crystal; system; functional; remark; result
chd* → cyclo[CH2CHCHCHCHCH]* + H* on Ru(0001) with 2.9 PF3 nm⁻² preadsorbed; 1.02 nm² cell, chd: 1,3-cyclohexadiene; rev-vdW-DF2; this method missed its lab check on clean surfaces' barriers; "activation barrier from the adsorbed reactant 0.06 eV; energy of the transition state less that on the clean surface, both relative to the gas 0.08 eV"
dissociation of adsorbed Al(N(CH3)2)3Cl into adsorbed Al(N(CH3)2)3 and adsorbed Cl on Al-terminated D0₂₃-ZrAl3(110); -; rev-vdW-DF2; this method missed its lab check; activation barrier from the adsorbed reactant 0.72 eV
reaction NiCp(NO)* → Ni(cyclo[CCHCHCHCH])(NO)* + H* on Al/Ni-terminated NiAl(110) precovered with 6.4 CH3 per nm²; 0.94 nm² cell; optB88-vdW//rev-vdW-DF2; "the same calculation in rev-vdW-DF2 missed its lab check on clean surfaces' barriers; the layer rearranges into a higher form than its reference, and a lower one may exist"; "activation barrier from the adsorbed reactant 2.47 eV; energy of the transition state relative to the gas-phase reactant 0.57 eV; energy of the transition state less that on the clean surface, both relative to the gas 1.14 eV"
dissociation of Ru(CH2C(CH)CH2)(CO)3* into Ru(CO)3* and CH2C(CH)CH2* on Al/Ru-terminated RuAl(110); -; rev-vdW-DF2; "this method missed its lab check; a ligand is bound by another atom than usual; the barrier may be far too high, as the path may not begin at the reactant's lowest pose"; activation barrier from the adsorbed reactant 0.73 eV
reaction Ni(CH2CHCH2)(Cp)* → Ni(cyclo[CCHCHCHCH])(CH2CHCH2)* + H* on Ni/Si-terminated NiSi(111) precovered with 1.9 (Cp) per nm²; 1.54 nm² cell; rev-vdW-DF2; this method missed its lab check on clean surfaces' barriers; "activation barrier from the adsorbed reactant 1.30 eV; energy of the transition state relative to the gas-phase reactant -0.67 eV"
reaction Rh(EtCp)(chd)* → Rh(chd)* + (EtCp)* on Rh(111) precovered with 1.3 (EtCp) per nm²; 1.57 nm² cell, chd: 1,3-cyclohexadiene; optB88-vdW//rev-vdW-DF2; "the same calculation in rev-vdW-DF2 missed its lab check on clean surfaces' barriers; the path may rise further; only an estimate, as no saddle converged"; activation barrier from the adsorbed reactant 0.56 eV
elementary reaction TiF4* → TiF3* + F* on the Si-terminated (111) surface of C54-phase TiSi2 at a preadsorbed H coverage of 17.6 nm⁻²; 1.36 nm² cell; rev-vdW-DF2; "this method missed its lab check on clean surfaces' barriers; the surface itself rearranges; the layer has a lower arrangement that the search missed; the layer rearranges into a higher form than its reference, and a lower one may exist; the search may have missed a lower arrangement of the layer; may include a further rebuilding of the surface"; activation barrier from the adsorbed reactant 0.92 eV
splitting of surface-bound ScBr3 into surface-bound ScBr2 and Br on the Al/Sc-terminated (111) face of Al3Sc already carrying 16.4 adsorbed aluminum atoms per square nanometer; 1.16 nm² cell; rev-vdW-DF2; "this method missed its lab check on clean surfaces' barriers; the surface itself rearranges; the barrier may be too high, as the path starts above the reactants' lowest state"; activation barrier from the adsorbed reactant 1.05 eV
CH3OH(a) → CH3O(a) + H(a) on the Mo(110) surface with a preadsorbed oxygen density of 10.7 atoms/nm²; 1.12 nm² cell; r2SCAN+rVV10//rev-vdW-DF2; "the same calculation in rev-vdW-DF2 missed its lab check on clean surfaces' barriers; the layer has a lower arrangement that the search missed"; "activation barrier from the adsorbed reactant 0.73 eV; energy of the transition state less that on the clean surface, both relative to the gas 0.26 eV"
dissociation of adsorbed Al(dmap)Cl2 into adsorbed AlCl2 and adsorbed dmap on Al-terminated Ni2Al3(10-11); dmap: 1-dimethylamino-2-propoxide; rev-vdW-DF2; "this method missed its lab check; DFT didn't follow the whole path"; "activation barrier from the adsorbed reactant 1.16 eV; energy of the transition state relative to the gas-phase reactant -0.94 eV"
cyclo[CH(O)CHCHCHCH]* → C5H5* + O* on the Ir(100) surface; -; optB88-vdW//rev-vdW-DF2; the same calculation in rev-vdW-DF2 missed its lab check; activation barrier from the adsorbed reactant 0.60 eV
cleavage of bromine from surface-bound SiBr4, with SiBr3 and Br both staying adsorbed, on Mo5Si3(110) terminated by silicon; -; r2SCAN+rVV10//rev-vdW-DF2; the same calculation in rev-vdW-DF2 missed its lab check; "activation barrier from the adsorbed reactant 0.44 eV; energy of the transition state relative to the gas-phase reactant -0.09 eV"
the reaction TiCpCl3* → TiCpCl2* + Cl* on Al-terminated γ-TiAl(110) precovered with 7.3 CH3 per nm²; 1.37 nm² cell; rev-vdW-DF2; "this method missed its lab check on clean surfaces' barriers; the surface itself rearranges; the layer rearranges into a lower form than its reference; counts from the reactant's rearranged layer"; activation barrier from the adsorbed reactant 1.15 eV
reaction Sc(Me-amd)3* → Sc(CH3NC(CH3)NCH2)(Me-amd)2* + H* on Sc/Si-terminated ScSi(010) (axes c < a < b); Me-amd: N,N'-dimethylacetamidinate; RPBE//rev-vdW-DF2; -; "activation barrier from the adsorbed reactant 1.17 eV; energy of the transition state relative to the gas-phase reactant 0.30 eV"
CH3OH* → CH2OH* + H*, Al/Cu-terminated η2-CuAl(001), axes b < c < a; -; RPBE//rev-vdW-DF2; -; "activation barrier from the adsorbed reactant 1.64 eV; energy of the transition state relative to the gas-phase reactant 1.19 eV"
reaction Co(iPr-amd)2* → Co(CH3CH(CH2)NC(CH3)NCH(CH3)CH3)(iPr-amd)* + H* on Co/Si-terminated CoSi(100) precovered with 20.5 Co per nm²; 1.56 nm² cell, iPr-amd: N,N'-diisopropylacetamidinate; optB88-vdW//rev-vdW-DF2; the same calculation in rev-vdW-DF2 missed its lab check on clean surfaces' barriers; "activation barrier from the adsorbed reactant 0.74 eV; energy of the transition state relative to the gas-phase reactant -4.33 eV"
reaction Ni(Me-amd)2* → Ni(CH3NC(CH3)NCH2)(Me-amd)* + H* on Ni(111); Me-amd: N,N'-dimethylacetamidinate; rev-vdW-DF2; this method missed its lab check; "activation barrier from the adsorbed reactant 0.60 eV; energy of the transition state relative to the gas-phase reactant -2.76 eV"
dissociation of adsorbed SiHCl3 into adsorbed SiCl3 and H on the Ta-covered, Si-terminated TaSi2(10-12) surface (17.7 Ta nm⁻²); 1.53 nm² cell; r2SCAN+rVV10//rev-vdW-DF2; "the same calculation in rev-vdW-DF2 missed its lab check on clean surfaces' barriers; an adsorbed state may be short-lived; it may split as it lands; the layer has a lower arrangement that the search missed; the surface itself rearranges; the path may rise further; only an estimate, as no saddle converged"; activation barrier from the adsorbed reactant 0.24 eV
Hf(NH)F4* dissociation to Hf(NH)F3* + F* on the HfN(100) surface exposing both Hf and N; -; r2SCAN+rVV10//rev-vdW-DF2; the same calculation in rev-vdW-DF2 missed its lab check; activation barrier from the adsorbed reactant 1.39 eV
dissociation of adsorbed MoBr4 into adsorbed MoBr3 and Br on the Cl-covered, Si-terminated Mo3Si(110) surface (7.4 Cl nm⁻²); 1.35 nm² cell; optB88-vdW//rev-vdW-DF2; "the same calculation in rev-vdW-DF2 missed its lab check on clean surfaces' barriers; the layer rearranges into a higher form than its reference, and a lower one may exist"; activation barrier from the adsorbed reactant 0.36 eV
*CH2CHCH2 → *CH2CHCH + *H over Pt(111); -; RPBE//rev-vdW-DF2; -; activation barrier from the adsorbed reactant 0.98 eV
Si3H8(ads) → SiH3SiH2SiH2(ads) + H(ads) on Si-terminated RhSi(011) (MnP type, axes b < a < c); -; rev-vdW-DF2; "this method missed its lab check; it probably has a faster way to split"; "activation barrier from the adsorbed reactant 0.00 eV; energy of the transition state relative to the gas-phase reactant -1.11 eV"
reaction Ta(HN(CH3)2)(N(CH3)2)2(NH)* → Ta(N(CH3)2)2(NH)* + HN(CH3)2* on N-terminated ε-TaN(10-11); -; r2SCAN+rVV10//rev-vdW-DF2; the same calculation in rev-vdW-DF2 missed its lab check; activation barrier from the adsorbed reactant 0.46 eV
dissociation of adsorbed Co(CO)3(NO) into adsorbed Co(CO)3 and NO on mixed Al/Co-terminated CoAl(110) precovered with 14.3 aluminum atoms per nm²; 0.91 nm² cell; optB88-vdW//rev-vdW-DF2; "the same calculation in rev-vdW-DF2 missed its lab check on clean surfaces' barriers; the surface itself rearranges; the layer rearranges into a lower form than its reference; an adsorbed state may be short-lived; only an estimate, as no saddle converged"; activation barrier from the adsorbed reactant 0.27 eV
bond scission in SiFI3* yielding SiI3* + F* on Si-terminated HfSi(210) (axes chosen so that b < c < a); -; RPBE//rev-vdW-DF2; "an adsorbate has partly split; it probably has a faster way to split"; activation barrier from the adsorbed reactant 1.33 eV
elementary step SiH3N(CH3)2* → SiH2N(CH3)2* + H* on NbSi2(10-12) (Si termination) with CH3 pre-adsorbed at 7.8 per nm²; 1.53 nm² cell; rev-vdW-DF2; "this method missed its lab check on clean surfaces' barriers; the surface itself rearranges; may include a further rebuilding of the surface; getting through the layer probably has a higher barrier"; "activation barrier from the adsorbed reactant 0.41 eV; energy of the transition state relative to the gas-phase reactant 0.05 eV"
RuO4* dissociating into RuO3* and O* on Ru/Si-terminated RuSi (CsCl type) (110) precovered with 16.5 Ru per square nanometre; 0.97 nm² cell; rev-vdW-DF2; "this method missed its lab check on clean surfaces' barriers; the surface itself rearranges; it may split as it lands; the program warned about an electronic state"; activation barrier from the adsorbed reactant 0.19 eV
the reaction Pt(CH3)3(Cp)* → Pt(CH2)(CH3)2(Cp)* + H* on Si-terminated PtSi(011) (axes b < a < c) precovered with 17.7 Pt per nm²; 1.58 nm² cell; RPBE//rev-vdW-DF2; "an adsorbed state may be short-lived; the barrier may be far too high, as the path may not begin at the reactant's lowest pose"; activation barrier from the adsorbed reactant 0.66 eV
the reaction SiH3N(CH3)2* → SiH2N(CH3)2* + H* on Si-terminated tetragonal MoSi2(112) precovered with 8.1 CO per nm²; 1.24 nm² cell; rev-vdW-DF2; "this method missed its lab check on clean surfaces' barriers; the surface itself rearranges; the layer rearranges into a lower form than its reference; the layer has a lower arrangement that the search missed; counts from the reactant's rearranged layer; the top may be too high, as its layer is in a higher form than the reactant's; may include a further rebuilding of the surface; only an estimate, as no saddle converged"; activation barrier from the adsorbed reactant 1.07 eV